PET-MAD-S 1.6 (machine-learned potential) predicts that YCu4Al2 [I4/mmm] (biaxial ε∥ = -3.6%, (001) plane) has a V/N of 13.9 Å³ per atom.